TmAuW₂O₈ (space group Pmmn, orthorhombic), spin polarization neglected by HSE06 (remark: 4f levels left out) => theoretical min. direct gap 4.57 eV